DFT results

formula, space group, case, functional, result
Sc4RhCo2Zn, "R-3m, No. 166", -, r²SCAN, volumetric mass density 5.984 g/cc; mean nearest-neighbor separation 2.739 Å
SnHfSSe3, "Pm, No. 6", on the lattice of SnTiSSe3, BEEF-vdW, theoretical band gap 0.00 eV